formula, case, theory, remark, result
free pair of neutral arsenic and silver atoms, "lowest electronic state found, relative to the separate atoms", scalar-relativistic LDA, not checked against measurements, interaction energy at a separation of 1.4 Å 24.12 eV; interaction energy at a separation of 1.5 Å 14.22 eV; interaction energy at a separation of 1.6 Å 7.879 eV; interaction energy at a separation of 1.8 Å 1.198 eV; interaction energy at a separation of 2 Å -1.441 eV; interaction energy at a separation of 2.2 Å -2.319 eV
free pair of neutral indium and tin atoms, "lowest electronic state found, relative to the separate atoms", scalar-relativistic ωB97M-V, not checked against measurements, interaction energy at a separation of 0.8 Å 691.6 eV; interaction energy at a separation of 0.9 Å 440.6 eV; interaction energy at a separation of 1 Å 284.5 eV; interaction energy at a separation of 1.1 Å 183.0 eV; interaction energy at a separation of 1.2 Å 117.5 eV; interaction energy at a separation of 1.3 Å 75.65 eV
free pair of neutral argon and bismuth atoms, "lowest electronic state found, relative to the separate atoms", scalar-relativistic CCSD(T), "not checked against measurements; lacks spin-orbit coupling, which matters here", interaction energy at a separation of 1 Å 194.3 eV; interaction energy at a separation of 1.1 Å 132.9 eV; interaction energy at a separation of 1.2 Å 92.15 eV; interaction energy at a separation of 1.3 Å 64.23 eV; interaction energy at a separation of 1.4 Å 44.85 eV; interaction energy at a separation of 1.5 Å 31.37 eV
free pair of neutral antimony and lead atoms, "lowest electronic state found, relative to the separate atoms", scalar-relativistic ωB97M-V, not checked against measurements, interaction energy at a separation of 0.4 Å 8992.1 eV; interaction energy at a separation of 0.45 Å 6317.1 eV; interaction energy at a separation of 0.5 Å 4597.2 eV; interaction energy at a separation of 0.6 Å 2597.0 eV; interaction energy at a separation of 0.7 Å 1513.6 eV; interaction energy at a separation of 0.8 Å 917.9 eV
free pair of neutral silicon and tantalum atoms, "lowest electronic state found, relative to the separate atoms", scalar-relativistic Hartree-Fock, not checked against measurements, interaction energy at a separation of 0.25 Å 9583.3 eV; interaction energy at a separation of 0.3 Å 6080.1 eV; interaction energy at a separation of 0.35 Å 4063.4 eV; interaction energy at a separation of 0.4 Å 2827.2 eV; interaction energy at a separation of 0.45 Å 2016.0 eV; interaction energy at a separation of 0.5 Å 1457.4 eV
free pair of neutral cesium and iridium atoms, "lowest electronic state found, relative to the separate atoms", scalar-relativistic r2SCAN, not checked against measurements, interaction energy at a separation of 0.9 Å 533.0 eV; interaction energy at a separation of 1 Å 335.2 eV; interaction energy at a separation of 1.1 Å 211.3 eV
free pair of neutral arsenic and cesium atoms, "lowest electronic state found, relative to the separate atoms", scalar-relativistic r2SCAN, not checked against measurements, interaction energy at a separation of 2.2 Å 1.437 eV; interaction energy at a separation of 2.4 Å 0.424 eV; interaction energy at a separation of 2.6 Å -0.536 eV; interaction energy at a separation of 2.8 Å -1.038 eV
free pair of neutral hydrogen and lead atoms, "lowest electronic state found, relative to the separate atoms", scalar-relativistic MP2, not checked against measurements, interaction energy at a separation of 0.3 Å 557.1 eV; interaction energy at a separation of 0.35 Å 386.8 eV; interaction energy at a separation of 0.4 Å 275.2 eV
free pair of neutral nitrogen and tungsten atoms, "lowest electronic state found, relative to the separate atoms", scalar-relativistic MP2, not checked against measurements, interaction energy at a separation of 0.2 Å 8162.5 eV; interaction energy at a separation of 0.25 Å 4983.2 eV; interaction energy at a separation of 0.3 Å 3243.0 eV; interaction energy at a separation of 0.35 Å 2174.3 eV; interaction energy at a separation of 0.4 Å 1495.8 eV; interaction energy at a separation of 0.45 Å 1058.9 eV
an isolated pair of neutral Cd and I atoms, "lowest electronic state found, relative to the separate atoms", scalar-relativistic CCSD(T), not checked against measurements, interaction energy at a separation of 1.6 Å 22.57 eV; interaction energy at a separation of 1.8 Å 9.383 eV; interaction energy at a separation of 2 Å 3.231 eV; interaction energy at a separation of 2.2 Å 0.429 eV; interaction energy at a separation of 2.4 Å -0.725 eV; interaction energy at a separation of 2.6 Å -1.067 eV
free pair of neutral chlorine and xenon atoms, "lowest electronic state found, relative to the separate atoms", scalar-relativistic Hartree-Fock, not checked against measurements, interaction energy at a separation of 0.25 Å 9524.2 eV; interaction energy at a separation of 0.3 Å 6324.4 eV; interaction energy at a separation of 0.35 Å 4270.0 eV; interaction energy at a separation of 0.4 Å 3003.8 eV; interaction energy at a separation of 0.45 Å 2192.2 eV; interaction energy at a separation of 0.5 Å 1651.4 eV
free pair of neutral fluorine and technetium atoms, "lowest electronic state found, relative to the separate atoms", scalar-relativistic ωB97M-V, not checked against measurements, interaction energy at a separation of 1.1 Å 25.67 eV; interaction energy at a separation of 1.2 Å 14.11 eV; interaction energy at a separation of 1.3 Å 7.035 eV; interaction energy at a separation of 1.4 Å 2.023 eV; interaction energy at a separation of 1.5 Å -1.155 eV; interaction energy at a separation of 1.6 Å -2.957 eV
an isolated pair of neutral Mn atoms, "lowest electronic state found, relative to the separate atoms", scalar-relativistic MP2, "not checked against measurements; less sure, as one determinant describes the pair poorly", interaction energy at a separation of 1.8 Å 3.006 eV; interaction energy at a separation of 2 Å 2.707 eV; interaction energy at a separation of 2.4 Å 1.365 eV
free pair of neutral oxygen and osmium atoms, "lowest electronic state found, relative to the separate atoms", scalar-relativistic ωB97M-V, not checked against measurements, interaction energy at a separation of 0.5 Å 897.1 eV; interaction energy at a separation of 0.6 Å 486.1 eV; interaction energy at a separation of 0.7 Å 265.4 eV
free pair of neutral ruthenium and platinum atoms, "lowest electronic state found, relative to the separate atoms", scalar-relativistic ωB97M-V, "not checked against measurements; lacks spin-orbit coupling, which matters here", interaction energy at a separation of 1.1 Å 151.2 eV; interaction energy at a separation of 1.2 Å 92.11 eV; interaction energy at a separation of 1.3 Å 56.11 eV; interaction energy at a separation of 1.4 Å 33.91 eV; interaction energy at a separation of 1.5 Å 19.93 eV; interaction energy at a separation of 1.6 Å 11.22 eV
free pair of neutral helium and silver atoms, "lowest electronic state found, relative to the separate atoms", scalar-relativistic r2SCAN, not checked against measurements, interaction energy at a separation of 0.7 Å 70.84 eV; interaction energy at a separation of 0.8 Å 43.95 eV; interaction energy at a separation of 0.9 Å 27.70 eV; interaction energy at a separation of 1 Å 17.55 eV; interaction energy at a separation of 1.1 Å 11.17 eV; interaction energy at a separation of 1.2 Å 7.172 eV